Simulation summary

* amorphous In-Zn-O with In:Zn = 2:1, In atom (bonded to 5 O; to 6 O without the defect; 2.54 Å from the defect) at interstitial H (charge -1; as H on metal; nearest metals In at 1.9 Å, In at 1.9 Å, In at 2.5 Å, In at 3.1 Å and In at 3.4 Å): DFT-r2SCAN (remark: such values missed their lab check, which had only other elements; a learned potential made the glass; the structure isn't a minimum in HSE06; usually not the lowest form at this charge; includes a lasting rearrangement of the glass) nuclear quadrupole interaction constant C_Q(¹¹⁵In) -263 MHz, EFG tensor asymmetry 0.63
* amorphous In-Ga-O with In:Ga = 2:1, In atom (bonded to 5 O; to 6 O without the defect; 3.97 Å from the defect) at an O vacancy holding one H (charge -1; as H on metal; the missing O was bonded to 2 In and 2 Ga; nearest metals In at 1.6 Å, In at 2.0 Å, Ga at 2.2 Å, Ga at 3.0 Å and Ga at 3.3 Å): HSE06 on r²SCAN geometries (remark: such values missed their lab check, which had only other elements; a learned potential made the glass; it may ionize in a larger cell; metals trap two of the electrons, and in HSE06 such forms are almost never as stable as charge +1; includes a lasting rearrangement of the glass) nuclear quadrupole interaction constant C_Q(¹¹⁵In) 239 MHz
* amorphous In-Zn-O with In:Zn = 5:1, In atom (bonded to 5 O at 2.05 to 2.22 Å), defect-free, quenched sample 7: r²SCAN with semicore states (remark: such values missed their lab check, which had only other elements; a learned potential made the glass) nuclear quadrupole interaction constant C_Q(¹¹⁵In) -236 MHz
* amorphous InGaZnO_x (In/Ga/Zn molar ratio 3/2/1), In atom (neighbours O at 2.07, 2.11, 2.20, 2.23 and 2.36 Å; H at 1.79 Å; nearest metal Ga at 2.92 Å; 1.79 Å from the defect) at interstitial H (charge -1; as H on metal; nearest metals In at 1.8 Å, Ga at 2.0 Å, Zn at 2.0 Å, Ga at 2.8 Å and Ga at 3.1 Å): LAK on r²SCAN geometries (remark: such values missed their lab check, which had only other elements; a learned potential made the glass; usually not the lowest form at this charge; the sign means little, as η is near 1) nuclear quadrupole interaction constant C_Q(¹¹⁵In) -241 MHz, EFG tensor asymmetry 0.96
* low-density amorphous InGaZnO4 (5.24 g/cm³), In atom (bonded to 6 O; 3.63 Å from the defect) at an O vacancy holding two H (charge 0; as two H on metals; the missing O was bonded to 1 In, 1 Ga and 1 Zn; nearest metals Ga at 1.7 Å, Zn at 2.0 Å, In at 2.6 Å, Zn at 3.0 Å and In at 3.6 Å): DFT-r2SCAN (remark: such values missed their lab check, which had only other elements; a learned potential made the glass; includes a lasting rearrangement of the glass) nuclear quadrupole interaction constant C_Q(¹¹⁵In) 194 MHz, EFG tensor asymmetry 0.52
* amorphous In-Zn-O with In:Zn = 1:2, In atom (bonded to 5 O; to 4 O without the defect; 2.98 Å from the defect) at an O vacancy holding one H (charge +1; as H on metal; the missing O was bonded to 1 In and 3 Zn; nearest metals Zn at 1.9 Å, Zn at 1.9 Å, In at 2.4 Å, Zn at 2.8 Å and In at 3.0 Å): DFT-r2SCAN (remark: such values missed their lab check, which had only other elements; a learned potential made the glass; includes a lasting rearrangement of the glass) nuclear quadrupole interaction constant C_Q(¹¹⁵In) -283 MHz, EFG tensor asymmetry 0.42
* amorphous In-Ga-Zn oxide (In:Ga:Zn = 10:1:1), In atom (bonded to 6 O; 3.51 Å from the defect) at an O vacancy holding two H (charge 0; as two H on metals; the missing O was bonded to 2 Ga and 1 Zn; nearest metals Ga at 1.6 Å, Ga at 2.1 Å, Zn at 2.1 Å, Ga at 3.2 Å and In at 3.5 Å): LAK on r²SCAN geometries (remark: such values missed their lab check, which had only other elements; a learned potential made the glass; includes a lasting rearrangement of the glass) nuclear quadrupole interaction constant C_Q(¹¹⁵In) 209 MHz
* amorphous InGaZnO_x (In/Ga/Zn molar ratio 5/1/3), In atom (bonded to 5 O; 2.84 Å from the defect) at an O vacancy holding one H (charge +1; as H on metal; the missing O was bonded to 3 In and 1 Zn; nearest metals Zn at 1.9 Å, In at 2.1 Å, In at 2.2 Å, In at 2.8 Å and Zn at 3.0 Å): DFT-r2SCAN (remark: such values missed their lab check, which had only other elements; a learned potential made the glass) nuclear quadrupole interaction constant C_Q(¹¹⁵In) -334 MHz, EFG tensor asymmetry 0.25
* amorphous In-Ga-O with In:Ga = 1:5, In atom (bonded to 6 O; 3.39 Å from the defect) at interstitial H (charge +1; as a hydroxyl; nearest metals Ga at 2.3 Å, Ga at 2.5 Å, Ga at 2.5 Å, Ga at 2.7 Å and Ga at 3.2 Å): HSE06 on r²SCAN geometries (remark: such values missed their lab check, which had only other elements; a learned potential made the glass) nuclear quadrupole interaction constant C_Q(¹¹⁵In) 226 MHz
* amorphous In-Ga-Zn oxide (In:Ga:Zn = 2:3:1), In atom (bonded to 6 O; 3.71 Å from the defect) at interstitial H (charge -1; as H on metal; nearest metals Ga at 1.7 Å, In at 1.9 Å, Ga at 2.8 Å, Ga at 3.0 Å and Ga at 3.0 Å): HSE06 on r²SCAN geometries (remark: such values missed their lab check, which had only other elements; a learned potential made the glass; usually not the lowest form at this charge) nuclear quadrupole interaction constant C_Q(¹¹⁵In) -178 MHz
* amorphous InGaZnO_x (In/Ga/Zn molar ratio 3/1/1), In atom (bonded to 5 O and 1 H; to 6 O without the defect; 2.17 Å from the defect) at an O vacancy holding one H (charge +1; as H on metal; the missing O was bonded to 2 In, 1 Ga and 1 Zn; nearest metals Ga at 1.7 Å, In at 2.2 Å, In at 2.3 Å, Zn at 2.7 Å and Ga at 3.2 Å): DFT-r2SCAN (remark: such values missed their lab check, which had only other elements; a learned potential made the glass; includes a lasting rearrangement of the glass) nuclear quadrupole interaction constant C_Q(¹¹⁵In) 232 MHz, EFG tensor asymmetry 0.53
* amorphous In-Ga-O with In:Ga = 3:1, In atom (bonded to 5 O; 3.96 Å from the defect) at an O vacancy (charge +2; the missing O was bonded to 3 In and 1 Ga; nearest metals In at 1.9 Å, In at 2.2 Å, Ga at 2.4 Å, In at 2.6 Å and In at 3.3 Å): LAK on r²SCAN geometries (remark: such values missed their lab check, which had only other elements; a learned potential made the glass) nuclear quadrupole interaction constant C_Q(¹¹⁵In) 192 MHz